{"compound": "SrSnO3", "space_group": "P4/mbm", "method": "LDA", "formation energy [eV/atom]": -2.63}